With r2SCAN, we obtain for Mg2NiRh in Fm-3m an optical dielectric constant (real part, 633 nm) of -8.8 and an imaginary part of the dielectric function at 633 nm of 16.

With r2SCAN, we obtain for Sc₃MgN in P2₁/m a d ln μ/d ln V of the magnetic moment μ of 0.47 and a bulk modulus under hydrostatic loading of 71.7 GPa.

With HSE06, we obtain for ordered CdTe₀.₅Se₀.₅ in R3m a calculated E_g of 1.06 eV.

With r2SCAN, we obtain for GeO2 in C2/m a number of electrons in occupied 4s states per Ge atom of 0.6, a mean energy of the filled germanium 4s states measured from the valence band edge of -8.07 eV, a number of electrons in occupied 4p states per Ge atom of 0.9, a mean energy of the filled germanium 4p states measured from the valence band edge of -4.88 eV, a number of electrons in occupied 2p states per O atom of 5.0 and a mean energy of the filled oxygen 2p states measured from the valence band edge of -3.04 eV.

Calculations on Rb₄CeAc₃O₈ in R3̄m with r2SCAN+U yield a ΔE_f of -2.84 eV atom⁻¹.

Calculations on Sr₆PoSe₅ in C2/m with r2SCAN+rVV10 yield a ΔE_hull of 23 meV atom⁻¹, a cohesive energy of 4.56 eV atom⁻¹, a mass per unit volume of 4.90 g/cm^3 and a formation energy with SOC of -2.241 eV atom⁻¹.

With HSE06, we obtain for CrZrTiO₆ in P4₂nm a calculated E_g of 1.70 eV.

Calculations on SrCuAu₄Ga₂ in R3̄m with r2SCAN yield a modulus of elasticity in shear of 21.1 GPa, a Young's modulus (Y) of 58.2 GPa, a Poisson coefficient of 0.38, a mass per unit volume of 11.4 g/cm^3, a bulk modulus under hydrostatic loading of 77.3 GPa and a universal elastic anisotropy (A_U) of 1.5.